Simulation summary

Within r²SCAN, CoZr3S6 (space group Cm) is found to have a formation energy of -1.58 eV per atom.